{"formula": "intermetallic TaNb2Mo2Rh", "sg": "I4mm", "xc": "WC", "remark": "doubtful: it includes the strain energy of another functional's geometry", "energy of mixing from Ta3Mo2Rh and Nb3Mo2Rh in the P4/mmm structure [meV/atom]": 0.394}